Computed values

Calculations on Rb2AgCoCl6 in P-3m1, #164 with PET-OMat-S (machine-learned potential) yield a heat of formation of -1.3 eV per atom.
Calculations on a vanadium-on-Ta substitution in TaWMo3 in I4mm, #107 (x_V = 20%) with r2SCAN+SOC yield a N(E) within ~0.4 eV of E_F of 0.418 states/eV per atom.
With HSE06, we obtain for the (010) facet of PtCu2Al in C2/m, #12 (6.9 Å thick layer) (remark: doubtful) a N(E) within ~0.2 eV of E_F of 0.278 states/eV per atom.
Calculations on the neutral Co vacancy in Co2AuSe4 in I41/amd, #141 (28-atom cell, chemical potentials of the pure elements) with r2SCAN yield a formation enthalpy of 2.4 eV.
Calculations on the (100) facet of MoAl in P4/nmm, #129 (9.6 Å thick layer) with PET-OMAD-S (machine-learned potential) yield a surface energy per unit area of 2.7 J/m^2.
Calculations on the (0001) surface of Mg3YCu3 in P63/m (4.4 Å film) with LDA (remark: doubtful: it includes the strain energy of another functional's geometry) yield a surface energy per unit area of 1.4 J/m^2.
With HSE12, we obtain for the (010) facet of Ag5Cu in Amm2, #38 (5.6 Å thick layer) a theoretical energy band gap of 0.0 eV.
With r2SCAN+SOC, we obtain for the neutral Ba vacancy (18-fold site) in Ba3Ga5 in P63/mmc, #194 (32-atom supercell, Ga-rich conditions) (remark: doubtful: it includes the strain energy of another functional's geometry) a formation enthalpy of -0.1 eV.